First-principles data

crystal & symmetry & case & method & work function Φ [eV] & experiment \\
\hline
SrZn2AlGe & Imm2 & (001) surface, ending in half a plane of Sr over Zn & r2SCAN & 2.3 & - \\
Ba₂In₃Sn(001) surface & Cm, #8 & Ba termination above In & r2SCAN & 2.4 & - \\
Zr₆PdBi₂(0001) surface & P-62m, #189 & Zr₃Bi₂ termination above Zr₃Pd & r2SCAN & 3.7 & - \\
Ti6Si2P & P-62m & (10-10) surface, ending in Ti over Si & r2SCAN & 4.0 & - \\
La5Ti5O17 & Pnnm & (100) surface, ending in O (out of 5 O) over 4 O (out of 5 O) and O & r2SCAN & 3.2 & - \\
Sr3Ga4 & Immm & (011) surface, ending in half a plane of Sr over Sr and Ga & r2SCAN & 2.5 & - \\
VCo₂Ni(10-11) surface & R-3m, #166 & half a layer of Ni termination above 2 Co & r2SCAN & 4.7 & - \\
Sc₆FeGa₂(0001) surface & P-62m, #189 & Sc₃Fe termination above Sc₃Ga₂ & r2SCAN & 2.9 & - \\
CaAu₅(111) surface & F-43m, #216 & 3 Au termination above Ca & r2SCAN & 4.8 & - \\
MgZr₂N(10-11) surface & R-3m, #166 & half a layer of Mg termination above Zr & r2SCAN & 3.5 & - \\
Li₂AgGe(10-11) surface & R-3m, #166 & half a layer of Li termination above Ag and Ag & r2SCAN & 3.4 & - \\
NbPd₂(001) surface & Immm, #71 & Pd termination above Nb & r2SCAN & 4.7 & - \\
CuV₂S₄(111) surface & Fd-3m, #227 & half a layer of V termination above Cu & r2SCAN & 4.8 & - \\
Ti₇TaN₈(100) surface & Fm-3m, #225 & Ti₃TaN₄ termination above Ti₄N₄ & r2SCAN & 2.8 & - \\
CaAs(11-20) surface & P-62m, #189 & Ca termination above 2 Ca and 6 As & r²SCAN+rVV10 & 1.9 & - \\
yttrium tetraboride (YB₄) & P4/mbm, #127 & (100) slab, YB termination above B & r2SCAN & 3.7 & YB4 (phase not stated): work function = 3.45 eV (1890 K, effective work function, approximate, thermionic emission) \\
Ti2CS & P63/mmc & (10-11) surface, ending in Ti over C & r2SCAN & 3.1 & - \\
Sr₃Cd₈Ge₄(101) surface & I4/mmm, #139 & Sr termination above Cd and Cd & r2SCAN & 3.3 & - \\
Ca₂Ni₁₂P₇(0001) surface & P-6, #174 & CaNi₆P₄ termination above CaNi₆P₃ & r2SCAN & 4.4 & - \\
Ti₉O₂N₄(0001) surface & P-3c1, #165 & O termination above 3 Ti & r2SCAN & 4.4 & - \\
Y2MoCrSi2C & Cm & (001) surface, ending in Si over Y and Mo & r2SCAN & 3.6 & - \\
NiPdSi2 & P21/m & (10-1) surface, ending in NiPd over Si & r2SCAN & 4.7 & - \\
copper germanium sulphide (Cu₂GeS₃) & Imm2, #44 & (011) slab, half a layer of Cu termination above S and Ge & r2SCAN & 4.9 & - \\
CaIrZn₂(010) surface & Cmcm, #63 & Ca termination above 2 Zn & r2SCAN & 2.6 & - \\
CaBi₂O₅(021) surface & Cmcm, #63 & half a layer of O termination above Ca & r2SCAN & 5.3 & - \\
Li₁₃Sn₅(10-10) surface & P-3m1, #164 & half a layer of Li₄Sn₂ termination above Li₄Sn₂ & r2SCAN & 3.4 & - \\
ScPt2In & Fm-3m & (111) surface, ending in half a plane of In over Pt & r2SCAN & 4.5 & - \\
Ti₂PdC(0001) surface & P6₃/mmc, #194 & Ti termination above C & r2SCAN & 4.8 & - \\
BaSrNi4Ge2 & P-6m2 & (10-10) surface, ending in half a plane of BaNi2 over SrNi2 & r2SCAN & 2.9 & - \\
Mo₃CoB₃(001) surface & Cmcm, #63 & Co termination above MoB & r2SCAN & 4.5 & - \\
Ca₅Al₂Bi₆(100) surface & Pbam, #55 & Bi termination above Ca (out of CaBi₂), Al, Ca, Bi, Ca, Bi, 2 Bi (out of CaBi₂) and Ca & r²SCAN+rVV10 & 3.6 & - \\
Zr₂TiInN(001) surface & P4/mmm, #123 & TiIn termination above Zr₂N & r2SCAN & 3.8 & - \\